Calculated properties

Q: What does r²SCAN give for Cs2Ba2TiNb2O10 [Cmcm]?
A: The bulk modulus K is 57 GPa.

Task: estimate the r²SCAN result for Ti4Pt2C3 [P-3m1].
Answer: bulk modulus K 224 GPa